Calculated properties

- rhombohedral CuCoLu2O6 [R-3]: v2-sregTM max. atomic spin moment ms 0.787 Bohr magnetons
- tetragonal Ni3CoRu6 [P4mm], under biaxial strain of -2.4% in the (001) plane: SOGGA (remark: doubtful) max. atomic spin moment ms 0.726 Bohr magnetons
- CoIn2TiO6 [R3]: DFT (PBEsol) max. atomic spin moment ms 2.515 Bohr magnetons
- cubic Tl3Pu [Pm-3m], +4.5% equibiaxial strain in (111), other strain components zero: DFT (PBEsol) (remark: doubtful: the result may have an error that comes from the set-up or the analysis) max. atomic spin moment ms 5.439 Bohr magnetons